Computed values

## rhombohedral Ag8 Cu1(0001) surface in R3̄, 6.9 Å film
DFT-PBEsol results
remark: doubtful
electron work function: 4.61 eV

## monoclinic As3 Ge1 Li1 Si1 in Cc
DFT-PBEsol results
volume: 22.1 Å^3/atom

## MgCu3Ga2 in P63/mmc, (10-10) surface, 3.6 Å film
DFT (r2SCAN) results
electron work function: 4.42 eV

## monoclinic Ag4 Au3 Sn2 in C2/m, neutral Sn_Ag (next to 4 Ag, 4 Au and 4 Sn), 36-atom cell, from the pure elements
DFT-PBEsol results
E_form: 0.33 eV

## Pd5Sn in R32, Li substituting for Pd (next to 10 Pd and 2 Sn), 1 in 20
hybrid DFT (HSE06) results
substitution energy: -0.81 eV

## cubic B1 Ca2 Rh6 in Fm3̄m, neutral Rh_Ca, 36-atom cell
HISS results
near-Fermi-level density of states (DOS, window half-width ≈ 0.4 eV): 0.469 states/eV per atom

## ScPtPd2 in P4/mmm, neutral Pt vacancy, 32-atom cell, from the pure elements
DFT (r2SCAN) results
E_form: 2.20 eV

## triclinic P1 Se4 Y1 in P1̄, 2D sheet, 1 layer
r2SCAN+D3(BJ)-ATM results
EA: 4.46 eV